First-principles data

[r²SCAN-D4//ωB97X-D3(BJ)] gas-phase dissociative ionization e⁻ + BH3(NHMe2) → BH2(NHMe2) + H⁺ + 2 e⁻ (remark: not checked against measurements): thermochemical threshold energy at 0 K = 17.70 eV
[B2GP-PLYP-D3(BJ)//ωB97X-D3(BJ)] gas-phase dissociative electron attachment e⁻ + Mo(CO)4(PMe3) → Mo(CO)3(PMe3)⁻ + CO (remark: not checked against measurements): thermochemical threshold energy at 0 K = 0.66 eV
[B2GP-PLYP-D3(BJ)//ωB97X-D3(BJ)] gas-phase dissociative ionization e⁻ + TaCl5(SMe2) → TaCl5⁺ + Me2S + 2 e⁻ (remark: not checked against measurements): thermochemical threshold energy at 0 K = 11.33 eV
[PBE0-D3(BJ)//ωB97X-D3(BJ)] the gas-phase dissociative electron attachment e⁻ + AlMe2F → AlMeF + CH3⁻ (remark: not checked against measurements): thermochemical threshold energy at 0 K = 3.49 eV
[CCSD(T)//ωB97X-D3(BJ)] Br⁺ fragment ion production via e⁻ + BF2Br → BF2 + Br⁺ + 2e⁻ in the gas phase (remark: not checked against measurements): thermochemical threshold energy at 0 K = 16.05 eV
[CCSD(T)//ωB97X-D3(BJ)] the gas-phase dissociative electron attachment e⁻ + SiF(OSiH3) → SiF + SiH3O⁻ (remark: not checked against measurements): thermochemical threshold energy at 0 K = 2.48 eV
[B2GP-PLYP-D3(BJ)//ωB97X-D3(BJ)] Rh(SiH3)(CO)2⁻ + CO⁺ ion-pair channel of gas-phase Rh(SiH3)(CO)3 under electron impact (remark: not checked against measurements): thermochemical threshold energy at 0 K = 13.80 eV
[r²SCAN-D4//ωB97X-D3(BJ)] gas-phase ion-pair formation e⁻ + Hf(NEt2) → Hf⁺ + NEt2⁻ + e⁻ (remark: not checked against measurements; an atom's spin-orbit lowering may be too small): thermochemical threshold energy at 0 K = 9.75 eV
[PBE0-D3(BJ)//ωB97X-D3(BJ)] neutral loss of CF3 on electron ionization of gaseous Zn(CF3)2 (products: Zn(CF3)⁺ + CF3 + 2 e⁻) (remark: not checked against measurements): thermochemical threshold energy at 0 K = 11.02 eV
[CCSD(T)//ωB97X-D3(BJ)] gas-phase dissociative ionization e⁻ + SbEt3 → SbEt2 + C2H5⁺ + 2 e⁻ (remark: not checked against measurements): thermochemical threshold energy at 0 K = 10.47 eV
[CCSD(T)//ωB97X-D3(BJ)] EI fragmentation SeH(SH) + e⁻ → [SH]⁺ + SeH + 2e⁻ (gas phase) (remark: not checked against measurements): thermochemical threshold energy at 0 K = 12.64 eV
[r²SCAN-D4//ωB97X-D3(BJ)] H⁻ production by DEA to gas-phase GaH2(OH2) with GaH(OH2) as the neutral fragment (remark: not checked against measurements): thermochemical threshold energy at 0 K = 1.29 eV
[r²SCAN-D4//ωB97X-D3(BJ)] gas-phase dissociative electron attachment e⁻ + Sn(CH2Ph)Cl3 → SnCl3 + CH2Ph⁻ (remark: not checked against measurements): thermochemical threshold energy at 0 K = 1.30 eV
[PBE0-D3(BJ)//ωB97X-D3(BJ)] gas-phase dissociative ionization e⁻ + SnMe3(acac) → SnMe2(acac)⁺ + CH3 + 2 e⁻, acac: acetylacetonato (remark: not checked against measurements): thermochemical threshold energy at 0 K = 7.61 eV
[r²SCAN-D4//ωB97X-D3(BJ)] the gas-phase dissociative electron attachment e⁻ + Rh(PF3) → Rh⁻ + PF3 (remark: not checked against measurements; an atom's spin-orbit lowering may be too small): thermochemical threshold energy at 0 K = 1.32 eV
[CCSD(T)//ωB97X-D3(BJ)] F⁺ fragment ion production via e⁻ + RuF3(NH2) → RuF2(NH2) + F⁺ + 2e⁻ in the gas phase (remark: not checked against measurements; a ground state's spin is unsure): thermochemical threshold energy at 0 K = 20.87 eV
[r²SCAN-D4//ωB97X-D3(BJ)] O⁻ production by DEA to gas-phase MoO2ClBr with MoOClBr as the neutral fragment (remark: not checked against measurements): thermochemical threshold energy at 0 K = 4.90 eV
[CCSD(T)//ωB97X-D3(BJ)] electron-induced dipolar dissociation of gaseous SiHBr2I into Br⁻ and SiHBrI⁺ (remark: not checked against measurements): thermochemical threshold energy at 0 K = 7.99 eV
[r²SCAN-D4//ωB97X-D3(BJ)] the gas-phase dissociative electron attachment e⁻ + AsOF2 → AsOF + F⁻ (remark: not checked against measurements): thermochemical threshold energy at 0 K = -0.60 eV
[B2GP-PLYP-D3(BJ)//ωB97X-D3(BJ)] gas-phase dissociative ionization e⁻ + ScCl2(OiPr) → ScCl(OiPr) + Cl⁺ + 2 e⁻ (remark: not checked against measurements): thermochemical threshold energy at 0 K = 18.16 eV
[CCSD(T)//ωB97X-D3(BJ)] gas-phase electron-impact dissociative ionization TeF + e⁻ → Te⁺ + F + 2e⁻ (remark: not checked against measurements): thermochemical threshold energy at 0 K = 12.33 eV
[r²SCAN-D4//ωB97X-D3(BJ)] gas-phase dissociative ionization e⁻ + nPrOH → CH3CH2CHOH⁺ + H + 2 e⁻, parent molecule: 1-propanol: thermochemical threshold energy at 0 K = 10.37 eV
[B2GP-PLYP-D3(BJ)//ωB97X-D3(BJ)] dissociative electron attachment to gas-phase TiCl(NH2) forming NH2⁻ and TiCl (remark: not checked against measurements): thermochemical threshold energy at 0 K = 3.41 eV
[r²SCAN-D4//ωB97X-D3(BJ)] gas-phase dissociative electron attachment e⁻ + Hf(OiPr)3 → Hf(OiPr)2⁻ + OiPr (remark: not checked against measurements): thermochemical threshold energy at 0 K = 4.79 eV
[ωB97M-V//ωB97X-D3(BJ)] gas-phase ion-pair formation e⁻ + GaCl2(StBu) → GaCl(StBu)⁺ + Cl⁻ + e⁻ (remark: not checked against measurements): thermochemical threshold energy at 0 K = 7.62 eV
[CCSD(T)//ωB97X-D3(BJ)] Cl-loss channel forming BH⁻ in DEA to gaseous BHCl (remark: not checked against measurements): thermochemical threshold energy at 0 K = 4.18 eV
[ωB97M-V//ωB97X-D3(BJ)] gas-phase dissociative electron attachment e⁻ + Ir(acac)(CO)2 → Ir(CO)2⁻ + acac, acac: acetylacetonato (remark: not checked against measurements): thermochemical threshold energy at 0 K = 2.74 eV
[ωB97M-V//ωB97X-D3(BJ)] dissociative electron attachment to gas-phase Pt(PF3)2 forming PF3⁻ and Pt(PF3) (remark: not checked against measurements): thermochemical threshold energy at 0 K = 2.17 eV
[CCSD(T)//ωB97X-D3(BJ)] Cl-loss channel forming GaHF⁻ in DEA to gaseous GaHFCl (remark: not checked against measurements): thermochemical threshold energy at 0 K = 2.64 eV
[B2GP-PLYP-D3(BJ)//ωB97X-D3(BJ)] Cl⁺ fragment ion production via e⁻ + IrCl3 → IrCl2 + Cl⁺ + 2e⁻ in the gas phase (remark: not checked against measurements): thermochemical threshold energy at 0 K = 15.38 eV
[B2GP-PLYP-D3(BJ)//ωB97X-D3(BJ)] the gas-phase dissociative electron attachment e⁻ + AlH(iPr) → Al(iPr) + H⁻ (remark: not checked against measurements): thermochemical threshold energy at 0 K = 1.46 eV
[PBE0-D3(BJ)//ωB97X-D3(BJ)] the gas-phase ion-pair formation e⁻ + WO(OMe)2 → WO(OMe)⁻ + OCH3⁺ (rearranged) + e⁻ (remark: not checked against measurements; a ground state's spin is unsure): thermochemical threshold energy at 0 K = 10.77 eV